DFT results

crystal; space group; method; bare plasma frequency ω_pl [eV]; root-mean-square Fermi velocity [×10⁵ m/s]; figure of merit ρ_0λ [×10⁻¹⁶ Ω m²]; minimum plasma frequency [eV]; maximum Drude plasma frequency [eV]; figure of merit ρλ along the optimal transport axis [×10⁻¹⁶ Ω m²]
Y₃Mg₃AuZn₂; P-62m; DFT (r2SCAN); 3.47; 3.62; 15.8; 2.64; 4.71; 8.84
Mn₅Si₃; Cmmm; DFT (r2SCAN); 1.85; 1.68; 25.9; 1.71; 1.96; 22.7
Rh₂Ga₅; C2/c; DFT (r2SCAN); 3.08; 5.03; 30.3; 2.46; 3.98; 21.3
Mg₃Au₂In; Pmc2₁; DFT (r2SCAN); 5.90; 9.81; 14.5; 5.35; 6.60; 12.0
Zr₂TaAl; Pmmm; DFT (r2SCAN); 4.50; 4.53; 11.5; 2.94; 6.08; 6.49
La₄YTe₅; I4/mmm; r2SCAN+rVV10; 4.31; 5.85; 16.6; 3.63; 4.61; 14.7
CaNi₄Sn₂; I4/mcm; DFT (r2SCAN); 3.40; 3.60; 16.4; 2.99; 4.10; 11.3
Sc₂Zn; Cmcm; DFT (r2SCAN); 2.91; 2.53; 16.3; 2.54; 3.41; 13.6